Computed values

C6H12CaN4O9S2 in P-1 by r2SCAN+rVV10 -> m*_DOS (electrons) 6.4 mₑ, conduction band effective density of states N_c at 300 K 4e+20 cm⁻³, CB1–CB2 separation 0.12 eV, m_h 24 mₑ, hole DOS mass m_dh 9.2 mₑ, valence band effective density of states N_v at 300 K 7e+20 cm⁻³
double perovskite MoErSr2O6 by r2SCAN+U -> m*_DOS (electrons) 1.0 mₑ, conduction band effective density of states N_c at 300 K 2.6e+19 cm⁻³, energy of the next same-spin conduction band above the lowest conduction band 0.00 eV, spin splitting between the conduction band edges 0.54 eV, m_h 3.9 mₑ, hole DOS mass m_dh 3.3 mₑ
monoclinic AlSO4F in C2/c by DFT-r2SCAN -> m*_DOS (electrons) 0.53 mₑ, conduction band effective density of states N_c at 300 K 9.8e+18 cm⁻³, CB1–CB2 separation 1.68 eV, m_h 3.7 mₑ, hole DOS mass m_dh 3.9 mₑ, valence band effective density of states N_v at 300 K 1.9e+20 cm⁻³
monoclinic PaInLi2Br8 in P2/m by r2SCAN+rVV10 -> m*_DOS (electrons) 28 mₑ, conduction band effective density of states N_c at 300 K 3.7e+21 cm⁻³, CB1–CB2 separation 0.14 eV, m_h 0.87 mₑ, hole DOS mass m_dh 2.2 mₑ, valence band effective density of states N_v at 300 K 8e+19 cm⁻³
rhombohedral Cs2ZrB2O6 in R-3m by r2SCAN+rVV10 -> m*_DOS (electrons) 1.1 mₑ, conduction band effective density of states N_c at 300 K 2.9e+19 cm⁻³, CB1–CB2 separation 0.86 eV, m_h 1.9 mₑ, hole DOS mass m_dh 3.6 mₑ, valence band effective density of states N_v at 300 K 1.7e+20 cm⁻³
orthorhombic Mg2GeTe4 in Pnma by r2SCAN+rVV10 -> m*_DOS (electrons) 0.56 mₑ, conduction band effective density of states N_c at 300 K 1e+19 cm⁻³, CB1–CB2 separation 0.37 eV, m_h 1.0 mₑ, hole DOS mass m_dh 1.4 mₑ, valence band effective density of states N_v at 300 K 4.1e+19 cm⁻³
rhombohedral Al8Zn3CdS16 in R3m by DFT-r2SCAN -> m*_DOS (electrons) 0.85 mₑ, conduction band effective density of states N_c at 300 K 2e+19 cm⁻³, CB1–CB2 separation 0.00 eV, m_h 1.1 mₑ, hole DOS mass m_dh 5.5 mₑ, valence band effective density of states N_v at 300 K 3.2e+20 cm⁻³
orthorhombic MnLaBaO4 in Pnma by r2SCAN+U -> m*_DOS (electrons) 17 mₑ, conduction band effective density of states N_c at 300 K 1.8e+21 cm⁻³, energy of the next same-spin conduction band above the lowest conduction band 0.00 eV, m_h 8.1 mₑ, hole DOS mass m_dh 9.4 mₑ, valence band effective density of states N_v at 300 K 7.2e+20 cm⁻³
C2H8Co3O10S2 in P21/c by r2SCAN+rVV10 -> m*_DOS (electrons) 14 mₑ, conduction band effective density of states N_c at 300 K 1.4e+21 cm⁻³, energy of the next same-spin conduction band above the lowest conduction band 0.09 eV, m_h 18 mₑ, hole DOS mass m_dh 12 mₑ, valence band effective density of states N_v at 300 K 9.9e+20 cm⁻³
rhombohedral Al3Ba3As5 in R-3c by r2SCAN+rVV10 -> m*_DOS (electrons) 5.4 mₑ, conduction band effective density of states N_c at 300 K 3.2e+20 cm⁻³, CB1–CB2 separation 0.00 eV, m_h 1.6 mₑ, hole DOS mass m_dh 2.9 mₑ, valence band effective density of states N_v at 300 K 1.3e+20 cm⁻³
C6H6CoN8O4 in C2/c by r2SCAN+rVV10 -> m*_DOS (electrons) 11 mₑ, conduction band effective density of states N_c at 300 K 8.7e+20 cm⁻³, energy of the next same-spin conduction band above the lowest conduction band 0.00 eV, spin splitting between the conduction band edges 1.07 eV, m_h 20 mₑ, hole DOS mass m_dh 15 mₑ
InAl2As3 in Cc by r2SCAN+rVV10 -> m*_DOS (electrons) 0.35 mₑ, conduction band effective density of states N_c at 300 K 5.2e+18 cm⁻³, CB1–CB2 separation 0.23 eV, m_h 0.52 mₑ, hole DOS mass m_dh 1.4 mₑ, valence band effective density of states N_v at 300 K 4e+19 cm⁻³